DFT results

We ran DD-PBE0 on HSE06 geometries on Cu on Zn's site next to a vacancy of Zn in wurtzite ZnO (space group P63mc) (charge +1, spin 2, about C1 symmetry) (remark: the ground state is unsure; sensitive to the k-mesh) and found that its integrated spin density summed over all Cu sites is 0.98 electrons, its integrated spin density summed over all O sites is 2.95 electrons and its integrated spin density summed over all Zn sites is 0.07 electrons.